First-principles data

| formula | functional | work of interfacial separation [J/m2] | smallest cross-interface atomic separation [angstrom] | dipole-induced potential shift at the interface [eV] |
|---|---|---|---|---|
| tetragonal AgTcO₄ (112) grown on monoclinic YNbO₄ (221̄) | r2SCAN+rVV10 | 1.47 | 2.40 | 0.0309 |